{"compound": "quartz (silica)", "space_group": "P3₂21", "system": "V(O)-Hf(Si) pair, charge +2, atom: Hf with 6 O at 1.88 to 2.59 Å, part of the defect", "method": "r2SCAN ΔSCF", "remark": "such values missed their lab check, which had only other elements; the frozen core may make Hf's shifts 10 to 20% too large", "final-state (screening) part of the Hf 4f shift (relative to Hf on Si's site at charge 0) [eV]": -0.11}